Simulation summary

With PBEsol, we obtain for a neutral N vacancy (site 1 of 4) in YSc2N3 (Pmmm) (24-atom cell, from the pure elements) a formation energy E$_f$ of 3.44 eV.
With MACE-MPA-0 (machine-learned potential), we obtain for a neutral nitrogen vacancy (V$_{N}$) in rhombohedral TiHfCN (R3m, No. 160) (28-atom supercell, elemental reference states) a formation energy E$_f$ of 3.19 eV.
Calculations on a neutral O vacancy (site 4 of 10) in Lu4AlNbO10 (Cc) (32-atom cell, from the pure elements) with PBE yield a formation energy E$_f$ of 5.93 eV.
With PBEsol, we obtain for a neutral Sc vacancy (site 3 of 3) in Sc5InN6 (P-3m1) (48-atom cell, from the pure elements) (remark: doubtful) a formation energy E$_f$ of 9.75 eV.
Calculations on a neutral arsenic vacancy (V$_{As}$) (site 3 of 5) in monoclinic In$_4$AlAs$_5$ (Cm, No. 8) (30-atom supercell, elemental reference states) with PBE (remark: doubtful) yield a formation energy E$_f$ of 2.26 eV.
With rSCAN, we obtain for a neutral Hf interstitial in HfZrSSe3 (P3m1) (under +0.75% of biaxial strain in the (0001) plane, 24-atom cell, from the pure elements) (remark: doubtful: it includes the strain energy of another functional's geometry) a formation energy E$_f$ of -1.32 eV.
With PET-OMAD-S+D3(BJ) (machine-learned potential), we obtain for a neutral aluminum vacancy (V$_{Al}$) (site 1 of 2) in triclinic Ga$_2$AlAs$_3$ (P1, No. 1) (24-atom supercell, elemental reference states) a formation energy E$_f$ of 3.42 eV.
With r²SCAN, we obtain for a neutral nitrogen vacancy (V$_{N}$) (site 4 of 8) in monoclinic Ge$_5$SnN$_8$ (Pm, No. 6) (28-atom supercell, elemental reference states) a formation energy E$_f$ of 2.87 eV.
Calculations on a neutral silicon vacancy (V$_{Si}$) (next to 9 Si, 2 Ti and 3 Zr) in orthorhombic ZrTiSi$_4$ (F222, No. 22) (36-atom supercell, elemental reference states) with PBE yield a formation energy E$_f$ of 2.31 eV.
With PBEsol, we obtain for a neutral zirconium vacancy (V$_{Zr}$) in trigonal ZrTa$_5$C$_6$ (P$\bar{3}$m1, No. 164) (48-atom supercell, elemental reference states) a formation energy E$_f$ of 6.32 eV.
With PBE, we obtain for a neutral titanium-on-tin antisite (Ti$_{Sn}$) in rhombohedral Ti$_4$Mo$_2$AlSn (R$\bar{3}$m, No. 166) (32-atom supercell, elemental reference states) a formation energy E$_f$ of 1.18 eV.
With MACE-MPA-0+D3(BJ) (machine-learned potential), we obtain for a neutral indium vacancy (V$_{In}$) in rhombohedral AlInO$_3$ (R32, No. 155) (40-atom supercell, elemental reference states) a formation energy E$_f$ of 6.87 eV.
Calculations on a neutral nickel-on-cobalt antisite (Ni$_{Co}$) in rhombohedral Ru$_2$CoNiAl$_4$ (R$\bar{3}$m, No. 166) (32-atom supercell, elemental reference states) with PET-OMat-S (machine-learned potential) yield a formation energy E$_f$ of -0.13 eV.
With SevenNet-0 (machine-learned potential), we obtain for a neutral Ga vacancy (site 1 of 4) in Ga2AlN2P (P3m1) (36-atom cell, from the pure elements) a formation energy E$_f$ of -1.19 eV.
Calculations on a neutral zinc-on-germanium antisite (Zn$_{Ge}$) in rhombohedral Zn$_2$SnGeO$_6$ (R3, No. 146) (40-atom supercell, elemental reference states) with MACE-MPA-0+D3(BJ) (machine-learned potential) yield a formation energy E$_f$ of 3.10 eV.
Calculations on a neutral aluminum-on-gallium antisite (Al$_{Ga}$) (site 1 of 3) in trigonal GaAlN$_2$ (P3m1, No. 156) (48-atom supercell, elemental reference states) with SevenNet-l3i5 (machine-learned potential) yield a formation energy E$_f$ of -1.91 eV.